reaction RhO(hfac)* → Rh(hfac)* + O* on Rh(111), hfac: hexafluoroacetylacetonate; rev-vdW-DF2; Rh–O distance in the transition state, breaking bond: 2.57 Å; magnitude of the TS imaginary frequency with the slab atoms held fixed: 180 cm^-1; transition-state net Bader charge of the adsorbate: -1.15 e; ZPVE correction to the forward barrier height: -0.03 eV